According to PBEsol ΔSCF on r²SCAN+rVV10 geometries, a surface Cu atom (bonded to 11 Cu; 1.1 Å below the surface's top heavy atom; one of 12 alike) of clean Cu(110) has a Cu 2p3/2 binding energy (referenced to the Fermi level, calibrated to one measured line) of 932.71 eV and a ΔEB(Cu 2p3/2) relative to the substrate line of -0.10 eV.